First-principles data

When a (010) slab of AuCuSn₂ in Pnnm, orthorhombic (14.6 Å slab) is calculated with optB88-vdW, the work function is 4.54 eV. Experimentally, Sb (R-3m) has a work function of 4.56 eV (mean of literature values, surface cleanliness less certain). When a (112̄0) slab of rhombohedral antimony in R3̄m, rhombohedral (8.8 Å slab) is calculated with PBEsol+D3(BJ), the work function is 4.25 eV.